Calculated properties

Q: What does optB88-vdW//rev-vdW-DF2 give for the reaction H2O* → OH* + H* on Rh(111) precovered with 1.9 (MeCp) per nm² (1.57 nm² cell) (remark: not checked against measurements)?
A: The ΔE_rxn (species adsorbed separately) is -0.04 eV.

Q: What does r2SCAN+rVV10//rev-vdW-DF2 give for acac* + H2O2* → Hacac* + OOH* on Cu(111) (Hacac: acetylacetone (enol), acac: acetylacetonate) (remark: the same calculation in rev-vdW-DF2 missed its lab check; a lower minimum lies just before the saddle; the top lies below the separated reactants or products)?
A: The ΔE‡ from the separately adsorbed reactants is -0.12 eV.

Q: What does r²SCAN give for an O atom (bonded to 4 Ga; to 3 Ga without the defect; 3.01 Å from the defect) at interstitial H (charge +1; as a hydroxyl; nearest metals Ga at 2.4 Å, Ga at 2.5 Å, Ga at 2.8 Å, Ga at 3.0 Å and Ga at 3.1 Å) in amorphous Ga2O3 (remark: not checked against measurements; a learned potential made the glass; includes a lasting rearrangement of the glass; without the cell's charged background, about 0.2 eV higher per unit of positive charge; with the core hole its sign may differ)?
A: The initial-state chemical shift of the O 1s binding energy from its mean in the defect-free film is 0.37 eV and the ΔEB(O 1s, initial state) with respect to the same site in the defect-free cell is 0.28 eV.

Q: What does DD-PBE0 on HSE06 geometries give for interstitial Ti in diamond-cubic Ge in Fd-3m (at the measured lattice, charge +2, spin 1, about C3v symmetry, nucleus: Ge with 4 Ge at 2.44 to 2.45 Å, 6.19 Å from the atom with the most spin, mean of 6 alike)?
A: The Voronoi spin population of the atom is 0.004 electrons.

Task: estimate the PBE0-D3(BJ)//ωB97X-D3(BJ) result for the bimolecular gas-phase abstraction step Cl + Nb(CH3)3Cl2 → Nb(CH2)(CH3)2Cl2 + HCl (remark: the same calculation in ωB97M-V missed its lab check on activation energies; the saddle lies below the separated products).
Answer: enthalpy of the doublet transition state relative to the separated reactants at 298 K -35.8 kJ/mol

Task: estimate the r²SCAN result for an O vacancy with added NH near the interface of amorphous Al2O3 on amorphous InGaZnO4 (6.4 Å into the amorphous InGaZnO4 from interface 1) (remark: one site in one model; one charge is only metastable; the glass itself may hold the carrier; the passivant doesn't stay bonded at the defect; includes a wider rearrangement of the stack; an unsure charge correction; its depth differs with its charge; the same calculation in HSE06 missed its lab check).
Answer: Et − Ev (+4/+3), a-InGaZnO4 1.53 eV

Task: estimate the HSE06-D3(BJ)//r2SCAN+rVV10 result for the reaction B(C2H5)3(g) → B(C2H5)2* + C2H5* (dissociative adsorption; B(C2H5)2 goes to the N atom and C2H5 to the Ga atom) at two top atoms that face each other across a trough (bare Ga and bare N) on adsorbate-free GaN(10-10) (slab model with a 1.32 nm² lateral cell) (remark: not checked against measurements).
Answer: ΔE_ads before reaction (negative if bound) -1.79 eV and product energy referenced to the separated reactants -2.04 eV

Q: What does RPBE on rev-vdW-DF2 geometries give for Hf/1H-NbS2 free-standing monolayer with one S2 double vacancy, both S atoms of a column removed (one Hf atom) (remark: the same calculation in r2SCAN+rVV10 missed its lab check; a lower state that displaces an atom of the sheet isn't counted)?
A: The E_sheet + E_free atom − E_sheet+atom at the most stable site is 6.50 eV and the energy relative to an adatom on the pristine sheet at its deepest site is 0.38 eV.

Q: What does r²SCAN give for grain-boundary Sn in bcc W, S3 (112)[1-10] symmetric tilt boundary (most stable site, solute coverage of 1 atom per 0.74 nm²)?
A: The nearest W neighbour distance from the Sn solute is 2.75 Å, the net atomic charge of the Sn solute (Bader) is -0.08 e and the V_Voronoi of the Sn solute is 17.0 Å3.

Q: What does ωB97M-V/SMD//B3LYP-D4 give for the third transition state in the aqueous cleavage of the Si-O bond of Si(CF3)(OH)2-OSiH3 (a cluster model of a low-k film or a silane's monolayer) by HF (3 further explicit waters, etchant at 1 mol/L, associative path; at this point: Si-O breaks)?
A: The bond order (Wiberg) of the Si–O linkage to the departing fragment is 0.22, the IAO net charge q(Si) of the central atom is 1.80 e and the leaving-oxygen IAO charge is -0.86 e.

Task: estimate the binary-encounter-Bethe (BEB) theory on G0W0 levels//ωB97X-D3(BJ) result for gaseous MoCpH2 (name: (cyclopentadienyl)dihydridomolybdenum) (remark: not checked against measurements).
Answer: total ionization cross section at an incident electron energy of 50 eV 18.1 Å², total ionization cross section at an incident electron energy of 70 eV 18.7 Å², total ionization cross section at an incident electron energy of 100 eV 18.0 Å², total ionization cross section at an incident electron energy of 200 eV 14.1 Å², total ionization cross section at an incident electron energy of 500 eV 8.17 Å² and total ionization cross section at an incident electron energy of 1000 eV 4.94 Å²

Task: estimate the r²SCAN result for interstitial F at the Σ3 (111)[1-10] symmetric tilt grain boundary in diamond-cubic Si (most stable interstitial site, charge +1, one solute atom per 1.16 nm²) (remark: not checked against measurements; no finite-size charge correction).
Answer: E_seg vs. interstitial solute in bulk Si (E_seg < 0: segregation favored) -0.08 eV